formula, symmetry, case, theory, remark, result
triclinic OsRuZr₈, P-1, -, HISS, -, electronic DOS in a window of about ±0.2 eV centered on the Fermi energy 0.850 states/eV per atom
delta-AuSn, -, under uniaxial strain of -0.75% in the [0001] direction, HSE06, -, electronic DOS in a window of about ±0.2 eV centered on the Fermi energy 0.290 states/eV per atom; mean Fermi velocity ⟨v_F⟩ 13.18 10⁵ m/s
rhombohedral Fe₃Mn₂Pd₃, R-3m, -, PBEsol, not the ground state, electronic DOS in a window of about ±0.2 eV centered on the Fermi energy 0.856 states/eV per atom; spin polarization around the Fermi energy -33.76 %; largest local spin magnetic moment μ_spin 3.334 Bohr magnetons
tetragonal Ba₂IrO₄, I4/mmm, in the Sr₂IrO₄ lattice, r²SCAN+D3(BJ), "doubtful: the cells may be in different spin or electronic states, so their differences needn't come from the stated change", electronic DOS in a window of about ±0.2 eV centered on the Fermi energy 0.421 states/eV per atom
orthorhombic Mo₃Pt₅, Pmm2, +3.6% axial strain along [100] at fixed cross-section, HSE06, -, electronic DOS in a window of about ±0.2 eV centered on the Fermi energy 0.578 states/eV per atom
tetragonal BaRh₂Sb₂, I4/mmm, in the BaRh₂As₂ lattice, rev-vdW-DF2, -, electronic DOS in a window of about ±0.2 eV centered on the Fermi energy 0.490 states/eV per atom
La2YScGa4, P4/mmm, -, mTASK, -, electronic DOS in a window of about ±0.2 eV centered on the Fermi energy 0.464 states/eV per atom
orthorhombic BiSc₂Te₃Y₂, Cmmm, -, BEEF-vdW, -, electronic DOS in a window of about ±0.2 eV centered on the Fermi energy 0.666 states/eV per atom
rhombohedral BPbZr₂, R-3m, -, PBEsol, -, electronic DOS in a window of about ±0.2 eV centered on the Fermi energy 0.312 states/eV per atom; mean Fermi velocity ⟨v_F⟩ 6.023 10⁵ m/s
orthorhombic AgAlCuNi, Pmmm, -, WC, -, electronic DOS in a window of about ±0.2 eV centered on the Fermi energy 0.435 states/eV per atom; mean Fermi velocity ⟨v_F⟩ 5.819 10⁵ m/s
tetragonal Al₂AuGeSr, I4mm, pressure: 1.5 GPa, mBEEF, -, electronic DOS in a window of about ±0.2 eV centered on the Fermi energy 0.247 states/eV per atom
Au2Al, C2/c, -, r²SCAN, -, electronic DOS in a window of about ±0.2 eV centered on the Fermi energy 0.241 states/eV per atom
orthorhombic MnNi₃Pt₂, Pmmm, pressure: 4 GPa, PBEsol, -, electronic DOS in a window of about ±0.2 eV centered on the Fermi energy 1.576 states/eV per atom; spin polarization around the Fermi energy 9.14 %; largest local spin magnetic moment μ_spin 2.962 Bohr magnetons
tetragonal Ga₂Hf₃, P4/mbm, -, mBEEF, -, electronic DOS in a window of about ±0.2 eV centered on the Fermi energy 1.008 states/eV per atom
rhombohedral Cr₂Ta₅, R-3m, biaxially strained by -1.5% in the (0001) plane, PBEsol, -, electronic DOS in a window of about ±0.2 eV centered on the Fermi energy 1.141 states/eV per atom; strain energy 7.141 meV/atom; average of the two in-plane principal stresses (tension taken as positive) -4.214 GPa
monoclinic Mo₃Nb₂Ta, P2/m, biaxially strained by -1% in the (001) plane, PBEsol, -, electronic DOS in a window of about ±0.2 eV centered on the Fermi energy 0.623 states/eV per atom; strain energy 3.012 meV/atom; average of the two in-plane principal stresses (tension taken as positive) -2.661 GPa